DFT results

- orthorhombic BaSrRhH5 (No. 44), [100] axis strained uniaxially by -1.2%: PBEsol (remark: doubtful) orientationally averaged effective hole mass (harmonic average) 1.198 m0
- tetragonal MnCo3Ni12 (No. 123): PET-OMat-S (machine-learned potential) G_H 92.82 GPa, E_Hill 238.7 GPa, C11 260.4 GPa, C12 148.1 GPa, C13 148.3 GPa, C33 259.9 GPa
- orthorhombic ZnSnSCl2 (No. 63): rev-vdW-DF2 theoretical smallest valence-to-conduction band gap at the same k-point 2.372 eV
- CoNi3Ge2 (P4mm), +0.8% biaxial strain in the (001) plane: LAK density of electronic states g(E) within roughly 0.2 eV on either side of the Fermi level 0.690 states/eV per atom, energy difference ΔE with respect to the unstrained lattice 1.435 meV/atom, average in-plane stress (tensile positive) 1.975 GPa